Calculated properties

According to r2SCAN+rVV10, α-Ce(SO₄)₂·4H₂O has an electrons per atom (filled shells, S 3p) of 1.2, a band centre from the valence band top (filled shells, S 3p) of -5.85 eV, an electrons per atom (filled shells, O 2p) of 4.9 and a band centre from the valence band top (filled shells, O 2p) of -2.93 eV. At the DFT (r2SCAN) level, ScPt₂In in Cmcm shows a unscreened plasma energy of free electrons of 4.92 eV, a least unscreened plasma energy over polarisations of 4.08 eV, a lowest plasmon of 11.73 eV, a plasmonic quality −ε1/ε2 at 633 nm of 0.44, a sunlight absorbed by an opaque piece of 38 % and a daylight through a 10 nm film of 36 %. At the r2SCAN+rVV10 level, K₂AgLaCl₆ in P2₁/c shows an electron density of states mass of 43 m_e, an effective density of conduction states at 300 K of 7.1e+21 per cm³, a distance to the next conduction band of 0.00 eV, a hole mass of 3.3 m_e, a hole density of states mass of 9.3 m_e and an effective density of valence states at 300 K of 7.1e+20 per cm³. According to r2SCAN+rVV10, C₁₀H₁₀N₄O in P1̄ has a nearest neighbours (H–O) of 0.97 Å, a nearest neighbours (C–H) of 1.08 Å, a nearest neighbours (C–N) of 1.30 Å, a nearest neighbours (N–N) of 1.36 Å and a nearest neighbours (C–C) of 1.38 Å.